[DFT (PBEsol)] Fr2LaInI6 (francium lanthanum indium iodide) (Fm-3m): calculated band gap = 2.18 eV
[HSE06 hybrid DFT] TaPd6In (P4/mmm): calculated band gap = 0.00 eV
[PBEsol0] In2GaAlSb3As (P1), (001)-plane biaxial strain: -1%: calculated band gap = 1.62 eV
[HSE06 hybrid DFT] GaAl2BP4 (Amm2): calculated band gap = 1.68 eV